Calculated properties

Compound, System, Theory, Remark, "Trap energy E_T − E_V for the +1/0 transition, referenced to the Ge valence band [eV]"
H_i close to the Ge(001)–Al2O3 boundary, "0.5 Å into the amorphous Al2O3 from interface 2, the lower (001) face of Ge against Al2O3, bonded to 1 O at charge +1, bonded to 1 O at charge -1", TASK, one site in one model; one charge is only metastable; the same calculation in HSE06 missed its lab check, 1.50
H_i close to the Ge(110)–GeO2 boundary, "7.7 Å into Ge from interface 1, 2 Ge bonds at q = +1, 1 Ge bonds at q = -1", HISS, one site in one model; a metastable level in HSE06; the same calculation in HSE06 missed its lab check, 0.85